Calculated properties

According to HSE06 hybrid DFT, Ag3BiSe4 (silver bismuth selenide) (P-43m) has a bulk modulus of 43 GPa. According to DFT (PBEsol), intermetallic ZrTaPd10 (C2/m) has a bulk modulus of 205 GPa.